Within PBE, the (10$\bar{1}$0) face of InSn in #194 (15.9 Å film) is found to have a surface energy σ of 0.40 J m⁻².
The (11-20) surface of α-LiAlO2 in R-3m (7.1 Å film) was studied in PBE+D3(BJ) (remark: doubtful: it includes the strain energy of another functional's geometry), where its surface energy σ equals 2.50 J m⁻².
Within PBEsol, the (110) surface of TaNbW3 in I4mm (4.6 Å film) (remark: doubtful: it includes the strain energy of another functional's geometry) is found to have a surface energy σ of 3.20 J m⁻².
The (001) face of CrB-type calcium monosilicide in #63 (11.7 Å film) was studied in MACE-MPA-0 (machine-learned potential), where its surface energy σ equals 0.84 J m⁻².
The (10$\bar{1}$1) face of GeSb$_{2}$Te$_{4}$ (GST-124) in #166 (11.0 Å film) was studied in PET-OMAD-S (machine-learned potential), where its surface energy σ equals 0.34 J m⁻².
Within PET-OMAD-S (machine-learned potential), the (11$\bar{2}$0) face of Al$_{2}$O$_{3}$ (aluminium oxide) in #160 (9.1 Å film) is found to have a surface energy σ of 1.65 J m⁻². In the lab, Al2O3 (phase not stated) shows a mean surface energy of 0.905 J/m² (polycrystal).
The (010) surface of Li2TaNbO6 in Amm2 (9.8 Å film) was studied in PBEsol, where its surface energy σ equals 0.21 J m⁻².
The (010) face of ordered GaP$_{0.8}$As$_{0.2}$ in #8 (5.9 Å film) was studied in MACE-MPA-0+D3(BJ) (machine-learned potential), where its surface energy σ equals 0.97 J m⁻².
The (100) face of In$_{3}$Ga$_{2}$As$_{4}$Sb in #44 (6.4 Å film) was studied in PBE+D3(BJ) (remark: doubtful: it includes the strain energy of another functional's geometry), where its surface energy σ equals 0.68 J m⁻².
The (11$\bar{2}$0) face of ordered Cd$_{0.5}$Zn$_{0.5}$S in #160 (7.9 Å film) was studied in Stillinger-Weber (force field), where its surface energy σ equals 1.01 J m⁻².
The (010) surface of InGaPAs in Cm (10.3 Å film) was studied in PBE, where its surface energy σ equals 0.54 J m⁻².
Within r2SCAN, the (010) face of Al$_{2}$In$_{2}$BP$_{5}$ in #8 (3.8 Å film) is found to have a surface energy σ of 0.59 J m⁻².
The (11-20) surface of Rb4IrAuC4 in P-3m1 (5.5 Å film) was studied in PET-MAD-S 1.6 (machine-learned potential), where its surface energy σ equals 0.21 J m⁻².
Within SevenNet-l3i5 (machine-learned potential), the (010) face of Ta$_{2}$O$_{5}$ (tantalum(V) oxide) in #59 (13.1 Å film) is found to have a surface energy σ of 0.67 J m⁻².
The (11-20) surface of AgAl in R-3m (8.9 Å film) was studied in EAM (force field), where its surface energy σ equals 1.12 J m⁻².
The (11-20) surface of TaWN2 in P3m1 (6.1 Å film) was studied in PBE (remark: doubtful: it includes the strain energy of another functional's geometry), where its surface energy σ equals 1.31 J m⁻².